First-principles data

- pair of neutral Ti atoms in vacuum, lowest electronic state found, relative to the separate atoms: scalar-relativistic ωB97M-V (remark: not checked against measurements) interaction energy (1.8 Å apart) -0.014 eV
- isolated neutral Ar–Pt atom pair, lowest electronic state found, relative to the separate atoms: scalar-relativistic Hartree-Fock (remark: not checked against measurements; lacks spin-orbit coupling, which matters here) interaction energy (1.6 Å apart) 11.44 eV, interaction energy (1.8 Å apart) 5.088 eV, interaction energy (2 Å apart) 2.608 eV, interaction energy (2.2 Å apart) 1.537 eV, interaction energy (2.4 Å apart) 0.837 eV, interaction energy (2.6 Å apart) 0.492 eV
- isolated neutral Cd–Sn atom pair, lowest electronic state found, relative to the separate atoms: scalar-relativistic MP2 (remark: not checked against measurements) interaction energy (2.6 Å apart) -0.261 eV
- isolated neutral O–Cd atom pair, lowest electronic state found, relative to the separate atoms: scalar-relativistic CCSD(T) (remark: not checked against measurements) interaction energy (0.2 Å apart) 7266.5 eV, interaction energy (0.25 Å apart) 4499.4 eV, interaction energy (0.3 Å apart) 2937.4 eV, interaction energy (0.35 Å apart) 2019.0 eV, interaction energy (0.4 Å apart) 1447.9 eV, interaction energy (0.45 Å apart) 1061.2 eV
- isolated neutral Se–Kr atom pair, lowest electronic state found, relative to the separate atoms: scalar-relativistic CCSD(T) (remark: not checked against measurements) interaction energy (0.6 Å apart) 1101.8 eV, interaction energy (0.7 Å apart) 617.5 eV, interaction energy (0.8 Å apart) 371.7 eV, interaction energy (0.9 Å apart) 237.7 eV, interaction energy (1 Å apart) 157.6 eV, interaction energy (1.1 Å apart) 105.9 eV
- an isolated pair of neutral O and Te atoms, lowest electronic state found, relative to the separate atoms: scalar-relativistic PBE0 (remark: not checked against measurements) interaction energy (0.5 Å apart) 846.0 eV, interaction energy (0.6 Å apart) 475.8 eV, interaction energy (0.7 Å apart) 282.6 eV, interaction energy (0.8 Å apart) 176.5 eV, interaction energy (0.9 Å apart) 112.7 eV, interaction energy (1 Å apart) 68.39 eV
- isolated neutral Cr–Ba atom pair, lowest electronic state found, relative to the separate atoms: scalar-relativistic r2SCAN (remark: not checked against measurements) interaction energy (0.3 Å apart) 8315.8 eV, interaction energy (0.35 Å apart) 5621.6 eV, interaction energy (0.4 Å apart) 3958.9 eV, interaction energy (0.45 Å apart) 2843.7 eV, interaction energy (0.5 Å apart) 2041.3 eV, interaction energy (0.6 Å apart) 1099.1 eV
- isolated neutral Se–In atom pair, lowest electronic state found, relative to the separate atoms: scalar-relativistic PBE0 (remark: not checked against measurements; the basis may hold a barely bound electron too tightly) interaction energy (0.4 Å apart) 4798.2 eV
- isolated neutral Al–Te atom pair, lowest electronic state found, relative to the separate atoms: scalar-relativistic CCSD(T) (remark: not checked against measurements) interaction energy (2 Å apart) -1.436 eV, interaction energy (2.2 Å apart) -2.728 eV
- isolated neutral Nb–La atom pair, lowest electronic state found, relative to the separate atoms: scalar-relativistic r2SCAN (remark: not checked against measurements; r2SCAN's free La atom has a configuration that isn't the lowest in CCSD(T)) interaction energy (1.1 Å apart) 167.7 eV, interaction energy (1.2 Å apart) 109.3 eV, interaction energy (1.3 Å apart) 70.38 eV, interaction energy (1.4 Å apart) 44.11 eV, interaction energy (1.5 Å apart) 26.63 eV, interaction energy (1.6 Å apart) 15.20 eV
- isolated neutral Cs–Ta atom pair, lowest electronic state found, relative to the separate atoms: scalar-relativistic MP2 (remark: not checked against measurements; lacks spin-orbit coupling, which matters here) interaction energy (1.2 Å apart) 139.6 eV, interaction energy (1.3 Å apart) 94.70 eV, interaction energy (1.4 Å apart) 64.19 eV, interaction energy (1.5 Å apart) 43.13 eV, interaction energy (1.6 Å apart) 28.98 eV, interaction energy (1.8 Å apart) 12.89 eV
- isolated neutral Co–Tc atom pair, lowest electronic state found, relative to the separate atoms: scalar-relativistic MP2 (remark: not checked against measurements; less sure, as one determinant describes the pair poorly) interaction energy (0.9 Å apart) 172.1 eV, interaction energy (2 Å apart) -1.049 eV
- an isolated pair of neutral Na and Ir atoms, lowest electronic state found, relative to the separate atoms: scalar-relativistic Hartree-Fock (remark: not checked against measurements; lacks spin-orbit coupling, which matters here) interaction energy (1.5 Å apart) 12.65 eV, interaction energy (1.6 Å apart) 8.534 eV, interaction energy (1.8 Å apart) 3.938 eV, interaction energy (2 Å apart) 1.708 eV, interaction energy (2.2 Å apart) 0.557 eV
- isolated neutral H–He atom pair, lowest electronic state found, relative to the separate atoms: scalar-relativistic LDA (remark: not checked against measurements) interaction energy (0.25 Å apart) 39.47 eV, interaction energy (0.3 Å apart) 26.98 eV, interaction energy (0.35 Å apart) 19.29 eV, interaction energy (0.4 Å apart) 14.36 eV, interaction energy (0.45 Å apart) 11.05 eV, interaction energy (0.5 Å apart) 8.740 eV
- an isolated pair of neutral O and Pt atoms, lowest electronic state found, relative to the separate atoms: scalar-relativistic ωB97M-V (remark: not checked against measurements) interaction energy (0.2 Å apart) 9730.3 eV, interaction energy (0.25 Å apart) 6005.8 eV, interaction energy (0.3 Å apart) 3889.1 eV, interaction energy (0.35 Å apart) 2597.7 eV, interaction energy (0.4 Å apart) 1800.2 eV, interaction energy (0.45 Å apart) 1286.7 eV
- isolated neutral K–W atom pair, lowest electronic state found, relative to the separate atoms: scalar-relativistic Hartree-Fock (remark: not checked against measurements) interaction energy (0.3 Å apart) 8087.4 eV, interaction energy (0.35 Å apart) 5404.1 eV, interaction energy (0.4 Å apart) 3722.4 eV, interaction energy (0.45 Å apart) 2610.3 eV, interaction energy (0.5 Å apart) 1873.0 eV, interaction energy (0.6 Å apart) 1037.4 eV